Calculated properties

crystal; symmetry; method; density [g/cm³]; energy above competing phases [meV/atom]; cohesive energy [eV/atom]
B₄O₃N₂; #1; r2SCAN+rVV10; 2.39; 45; 6.83